Calculated properties

We ran rev-vdW-DF2 on α-KrF2 (at 1 GPa) and found that its theoretical band gap Eg is 2.62 eV.
We ran HSE06 on hexagonal Na2AgAuTe2 in P-6m2 and found that its theoretical band gap Eg is 0.00 eV.
When tetragonal Au5Zn4Ge in P4/mmm (at 4 GPa) is calculated with HISS, the theoretical band gap Eg is 0.00 eV.
When C18H14N2O2Te2 in P21/c is calculated with HSE06+D3(BJ), the theoretical band gap Eg is 2.34 eV.
When monoclinic Ba2Zn2Sn in C2/c is calculated with SOGGA, the theoretical band gap Eg is 0.00 eV.
When cubic Cd4Te3Se in P-43m ((001) plane strained biaxially by +0.8%) is calculated with B3LYP, the theoretical band gap Eg is 1.61 eV.
When tetragonal Au5Cu3 in P4/mmm is calculated with HSE06, the theoretical band gap Eg is 0.00 eV.
When hexagonal Mg4CuPdGe2 in P-6m2 is calculated with LDA (VWN), the theoretical band gap Eg is 0.00 eV.
When monoclinic HfZrMo4O16 in C2/m (uniaxial [100] strain of +2%) is calculated with HSE06, the theoretical band gap Eg is 4.27 eV.
When tetragonal Sc2CrPd9 in P4/mmm is calculated with r2SCAN, the theoretical band gap Eg is 0.00 eV.
When chalcopyrite-type CuPN2 is calculated with vdW-DF2, the theoretical band gap Eg is 1.74 eV.
We ran LDA on MgGa2O4 in Pnma (+3.38% shear strain between [100] and [010]) and found that its theoretical band gap Eg is 2.99 eV.
We ran HSEsol on hexagonal NbMo3Co3 in P-6m2 and found that its theoretical band gap Eg is 0.00 eV.
When monoclinic C2H6Zn in P21/c (at the lattice parameters of C2H6Cd) is calculated with CAM-B3LYP, the theoretical band gap Eg is 8.35 eV.
We ran PBEsol+DMFT on monoclinic MnFe4Pt3 in Pm ((001) plane strained biaxially by -2%) and found that its theoretical band gap Eg is 0.00 eV.
We ran DSH on LiNbO3-type ZnSnO3 and found that its theoretical band gap Eg is 4.04 eV. Experimentally, it has a band gap of 3.4 eV.
We ran HSEsol on trigonal GeSi5 in P3m1 (at the lattice parameters of SnSi5) and found that its theoretical band gap Eg is 0.99 eV.
We ran CAM-B3LYP on tetragonal Cs2CuBrCl6 in I4/mmm ([001]–[100] shear strain: +4.5%) and found that its theoretical band gap Eg is 4.18 eV.
We ran r2SCAN on Fe5Ni6Al in Immm (+1.5% uniaxial strain along [001], other dimensions held) and found that its theoretical band gap Eg is 0.00 eV.
When hexagonal Sr6Ca6SnSi5 in P-6 ((0001) plane strained biaxially by +0.75%) is calculated with PBE0, the theoretical band gap Eg is 1.00 eV.
We ran r2SCAN on tetragonal Pb5Ge3O8 in I4mm and found that its theoretical band gap Eg is 1.27 eV.
We ran r2SCAN on tetragonal SrPd2Pb2 in P4/nmm and found that its theoretical band gap Eg is 0.00 eV.
When orthorhombic Co2PtNi in Pmmm is calculated with HSE06, the theoretical band gap Eg is 0.00 eV.
When tetragonal HfNi2Al5 in I4/mmm is calculated with HSE12s, the theoretical band gap Eg is 0.00 eV.